Calculations on a loss peak (mostly the O-H stretch of weakly hydrogen-bonded OH bonded to Hf and Si) in the infrared difference spectrum (after less before, reacting groups only, field normal to the surface, 20 cm-1 line width) of the step O-H* + (O)2HfCl2* → (O)3HfCl* + HCl (earlier: HfCl4 binds at O-H and loses Cl as HCl, then the grafted group loses Cl as HCl to another O-H) on a-SiO2 with 4.1 surface OH sites per nm² (in-plane cell area of 1.5 nm²) with r2SCAN+rVV10 (remark: such values missed their lab check in r2SCAN+rVV10; one small patch, and a learned potential made the glass; the product may have lower forms) yield a harmonic wavenumber of 3646 cm-1.
Calculations on the band of the C-C stretch of CH bonded to two C and Ru (mixed with the bend of CH bonded to two C and Ru; 3 modes per cell) at the reacting site after the step O-H* + Ru(EtCp)(dmpd) → O-Ru(EtCp)* + Hdmpd (dmpd = 2,4-dimethylpentadienyl) on hydroxyl-terminated monoclinic HfO2(-111) with 2.3 terminal and 2.3 bridged OH per nm² (in-plane cell area of 1.3 nm²) with DFT-PBEsol (remark: such values missed their lab check in r2SCAN+rVV10; the product may have lower forms) yield a harmonic wavenumber (intensity-weighted mean) of 1364 cm-1.